{"formula": "wurtzite AlN", "sg": "P63mc", "case": "Zr on Al's site next to a vacancy of Al, charge +1, spin 3/2, about Cs symmetry, nucleus: Al with 4 N at 1.88 to 1.89 Å, 1.89 Å from the atom with the most spin, mean of 2 alike", "xc": "PBEsol on HSE06 geometries", "remark": "the ground state is unsure; the isotropic part lacks core polarization", "isotropic ²⁷Al HFCC [MHz]": -7.36, "²⁷Al dipolar hyperfine coupling b (A∥ = a_iso + 2b) [MHz]": 0.43}
{"formula": "alpha-Al2O3", "sg": "R-3c", "case": "interstitial Ta, charge 0, spin 1/2, about C1 symmetry, nucleus: Al with 6 O at 1.83 to 2.05 Å, 2.96 Å from the atom with the most spin", "xc": "HSE06", "remark": "the isotropic part lacks core polarization", "isotropic ²⁷Al HFCC [MHz]": 19.5, "²⁷Al dipolar hyperfine coupling b (A∥ = a_iso + 2b) [MHz]": 0.56}